We ran ωB97X-D3(BJ) on the TS of the ligand exchange Ta(CH₃)₃Cl₂(g) + Zn(C₂H₅)₂(g) → Ta(C₂H₅)(CH₃)₂Cl₂(g) + Zn(C₂H₅)(CH₃)(g) (step 2 of 2 on the singlet surface) and found that its Zn-C bond distance (bond that forms during the reaction) is 2.12 Å and its MBO(Zn–C) for the bond formed during the reaction is 0.53.